Calculations on La2Au6In (Fm-3m) with PBEsol (remark: doubtful) yield a density of states within about 0.2 eV of the Fermi level of 0.559 states/eV per atom.

Calculations on orthorhombic GaAl4PAs4 (Imm2) with HLE17 yield a hole mass (harmonic mean over directions) of 0.282 m_e.

Calculations on ZrWSe4 (P2/m) with rVV10 yield a theoretical band gap of 0.00 eV.

With HSE06, we obtain for rhombohedral Pb4GeS2Se3 (R-3m) ((11-20) biaxial strain, ε_∥ = -1.5%, ε_⊥ = 0) a mean distance to the nearest neighbour of 2.910 Å, a shortest distance from S to its first shell of neighbours of 2.935 Å and a longest distance from S to its first shell of neighbours of 2.964 Å.

Calculations on orthorhombic TaW3Ir2 (Cmmm) (in the TaW3Cu2 lattice) with LDA yield a density of states within about 0.2 eV of the Fermi level of 0.599 states/eV per atom.

With PBEsol+SOC, we obtain for trigonal RuIrCo (P3m1) a theoretical band gap of 0.00 eV.

Calculations on CHN5O3 (Cc) with r2SCAN+rVV10 (remark: doubtful) yield a hole mass (harmonic mean over directions) of 4.188 m_e.

With LAK, we obtain for HfTi3Ge4 (Pmmm) (+3.38% shear strain between [100] and [010]) a density of states within about 0.2 eV of the Fermi level of 0.437 states/eV per atom.

Calculations on CoPtPdNi5 (P4/mmm) (-0.5% uniaxial strain along [110]) with PBEsol yield a volume of 11.6 Å³ per atom.

Calculations on orthorhombic InAlPSb (Pmc21) with r2SCAN yield a lattice constant a of 4.190 Å, a lattice constant b of 7.370 Å, a lattice constant c of 7.029 Å, a density of 4.506 g/cm³ and a mean distance to the nearest neighbour of 2.524 Å.

Calculations on tetragonal Lu4SbSe3 (I4/mmm) with HSE06 (remark: without LO-TO splitting) yield a highest zone-center phonon of 204 cm⁻¹.

Calculations on orthorhombic MnGa2PO8 (Cmmm) with optB86b-vdW+U yield a magnetic moment of 0.22 μB per atom.